First-principles data

compound	space group	system	functional	remark	result
B31 NiSi	-	N diffusing interstitially, path: the lowest for long-range travel along one line	RPBE	not checked against measurements	migration energy ΔE_m 0.69 eV
the Sc adatom on Al-terminated C15 Al2Sc(111)	-	ideal cut, lowest-energy termination	GGA-PBEsol	the same calculation in r2SCAN missed its lab check on pure metals' adatoms	migration activation energy 1.89 eV; activation energy for diffusion (formation + migration), stoichiometric crystal at 300 °C 2.26 eV
single Al vacancy on Al2Lu(100) (C15 phase, Lu termination)	-	lowest-energy termination, no surface reconstruction	r²SCAN	this method missed its lab check on pure metals' adatoms; its lowest form is Lu vacancy plus Lu on Al's site; uses lower magnetic states in which it wasn't relaxed; this ideal face wouldn't be stable in equilibrium	migration energy barrier ΔE_m for the faster of two perpendicular axes in the surface plane 1.47 eV; activation energy of diffusion, formation plus migration (along the faster of two perpendicular surface axes, stoichiometric crystal at 300 °C) 1.79 eV; migration barrier counted from the lowest metastable state on its path (along the faster of two perpendicular surface axes) 0.86 eV; diffusion barrier along the slower of two orthogonal surface directions 2.14 eV; activation energy of diffusion, formation plus migration (along the slower of two perpendicular surface axes, stoichiometric crystal at 300 °C) 2.45 eV; migration barrier counted from the lowest metastable state on its path (along the slower of two perpendicular surface axes) 1.53 eV
RuAl	Pm-3m	Al migration by the vacancy mechanism, self-diffusion	PBEsol on r²SCAN geometries	not checked against measurements; a structure wasn't relaxed in its final electronic state; activation energies built on it missed their lab check	migration barrier in all three dimensions 3.18 eV